* CuRhLa2C (P4/mmm): PET-MAD-S 1.6 (machine-learned potential) formation energy per atom -0.4 eV per atom
* Mg4Zn2S4TeSe (Cm): LDA formation energy per atom -1.1 eV per atom